Simulation summary

According to HSE06+D3, a nanosheet of Sn2S3Te (C2/m) (thickness 1 layer) has a mean distance to the nearest neighbour of 2.619 Å, a height between the outermost atoms of 3.706 Å, a lattice constant a of 7.506 Å and a lattice constant b of 13.01 Å.
At the DFT-HSE06 level, SnTaNbO6(010) (Cm) (7.7 Å thick film) shows a mean distance to the nearest neighbour of 1.875 Å, a distance between the film's outermost nuclei of 7.163 Å and a shortest distance between two atoms of 1.778 Å.
According to DFT-r2SCAN, the (001) surface of BaSr2Pd (Cmcm) (10.4 Å film) has a mean distance to the nearest neighbour of 3.193 Å, a distance between the film's outermost nuclei of 8.898 Å and a shortest distance between two atoms of 3.163 Å.
At the DFT-r2SCAN level, Ba2PtSi(010) (Amm2) (10.1 Å thick film) shows a mean distance to the nearest neighbour of 2.730 Å, a distance between the film's outermost nuclei of 7.974 Å and a shortest distance between two atoms of 2.349 Å.
According to DFT-PBEsol, a film with its surfaces parallel to the (110) planes of Fr2Se (approximately 15 Å thick, with Rb on the outermost Fr sites) has a mean distance to the nearest neighbour of 3.522 Å, a height between the outermost atoms of 11.48 Å and a distance from a replaced site to the nearest atom of the rest of the film of 3.475 Å.
At the DFT-PBEsol level, a film with its surfaces parallel to the (100) planes of Ru4Ir4Co (around 8 Å in thickness, indices relative to the ordered structure's axes, outermost Ir exchanged for Cu) shows a mean distance to the nearest neighbour of 2.535 Å, a height between the outermost atoms of 6.465 Å and a distance from a replaced site to the nearest atom of the rest of the film of 2.520 Å.
According to DFT-PBEsol, a (100) film of HfAu4Ga (about 7 Å thick ({110} on the underlying tetragonal axes), with Pd for the outermost Au) has a mean distance to the nearest neighbour of 2.690 Å, a height between the outermost atoms of 4.718 Å and a distance from a replaced site to the nearest atom of the rest of the film of 2.597 Å.
According to DFT-r2SCAN, Au2Ag(001) (I4/mmm) (18.4 Å thick film) has a mean distance to the nearest neighbour of 2.895 Å, a distance between the film's outermost nuclei of 16.48 Å and a shortest distance between two atoms of 2.884 Å.
According to DFT-r2SCAN, Hf4S(001) (P2/c) (5.7 Å thick film) has a mean distance to the nearest neighbour of 2.548 Å, a distance between the film's outermost nuclei of 4.093 Å and a shortest distance between two atoms of 2.483 Å.
At the DFT-r2SCAN level, the (001) surface of Ge3Te4 (C2/m) (12.4 Å film) shows a mean distance to the nearest neighbour of 2.797 Å, a distance between the film's outermost nuclei of 10.14 Å and a shortest distance between two atoms of 2.688 Å.
According to DFT-r2SCAN, Ca5Mg4Y(101) (P4/mmm) (15.2 Å thick film) has a mean distance to the nearest neighbour of 3.431 Å, a distance between the film's outermost nuclei of 14.75 Å and a shortest distance between two atoms of 3.305 Å.
At the DFT-r2SCAN level, SrRu2O6(11-20) (P-31m) (5.2 Å thick film) shows a mean distance to the nearest neighbour of 1.878 Å, a distance between the film's outermost nuclei of 4.561 Å and a shortest distance between two atoms of 1.728 Å.
At the DFT-HSE06 level, Ga2Al3As3Sb2(100) (I-4m2) (8.3 Å thick film) shows a mean distance to the nearest neighbour of 2.504 Å, a distance between the film's outermost nuclei of 7.046 Å and a shortest distance between two atoms of 2.428 Å.
According to DFT-r2SCAN, MgRhIn2(001) (Cmcm) (4.2 Å thick film) has a mean distance to the nearest neighbour of 2.661 Å, a distance between the film's outermost nuclei of 3.337 Å and a shortest distance between two atoms of 2.627 Å.
According to DFT-PBEsol, the (100) surface of VW (Cmmm) (7.7 Å film) has a mean distance to the nearest neighbour of 2.550 Å, a distance between the film's outermost nuclei of 5.870 Å and a shortest distance between two atoms of 2.522 Å.
At the DFT-HSE06 level, baddeleyite-type hafnium dioxide(110) (10.8 Å thick film) shows a mean distance to the nearest neighbour of 2.032 Å, a distance between the film's outermost nuclei of 9.300 Å and a shortest distance between two atoms of 1.924 Å.
At the r2SCAN+D3(BJ) level, a nanosheet of ZrVS2Se2 (P2/m) (layer count 2) shows a mean distance to the nearest neighbour of 2.479 Å, a height between the outermost atoms of 9.303 Å and a mean spacing of the layers of 6.004 Å.
At the DFT-r2SCAN level, the (101) surface of ScHf4Zn5 (P4/mmm) (9.6 Å film) shows a mean distance to the nearest neighbour of 2.796 Å, a distance between the film's outermost nuclei of 8.864 Å and a shortest distance between two atoms of 2.728 Å.
According to DFT-r2SCAN, Y2PtSi(001) (P21/m) (14.6 Å thick film) has a mean distance to the nearest neighbour of 2.785 Å, a distance between the film's outermost nuclei of 13.24 Å and a shortest distance between two atoms of 2.646 Å.
According to DFT-r2SCAN, the (110) surface plane of SrCO3 (strontium carbonate) (Ama2) (8.0 Å thick film) has a mean distance to the nearest neighbour of 1.520 Å, a distance between the film's outermost nuclei of 7.241 Å and a shortest distance between two atoms of 1.261 Å.
At the DFT-r2SCAN level, NbSn2(101) (I4/mcm) (8.6 Å thick film) shows a mean distance to the nearest neighbour of 2.784 Å, a distance between the film's outermost nuclei of 7.164 Å and a shortest distance between two atoms of 2.686 Å.
At the DFT-r2SCAN level, the (0001) surface plane of TaGe2 (tantalum digermanide) (P6222) (6.7 Å thick film) shows a mean distance to the nearest neighbour of 2.626 Å, a distance between the film's outermost nuclei of 4.854 Å and a shortest distance between two atoms of 2.563 Å.
At the DFT-r2SCAN level, Au4Ag3(110) (Immm) (11.7 Å thick film) shows a mean distance to the nearest neighbour of 2.881 Å, a distance between the film's outermost nuclei of 9.542 Å and a shortest distance between two atoms of 2.861 Å.
At the DFT-PBEsol level, Sc4Pt2Ag(10-11) (R-3m) (11.8 Å thick film) shows a mean distance to the nearest neighbour of 2.681 Å, a distance between the film's outermost nuclei of 10.87 Å and a shortest distance between two atoms of 2.530 Å.